Calculated properties

HBr adsorbate on Si-terminated NbSi₂(101̄2) bearing 6.5 Br atoms nm⁻², periodic surface cell of 1.53 square nanometres
functional: rev-vdW-DF2
remark: the surface itself rearranges
Br-H bond length within the adsorbate: 1.45 Å